DFT results

* PbFCl-type NdOCl, at a temperature of 600 K: r2SCAN meta-GGA frequency at which the normalised accumulated lattice thermal conductivity reaches 50% 85 1/cm, frequency at which the normalised accumulated lattice thermal conductivity reaches 90% 415 1/cm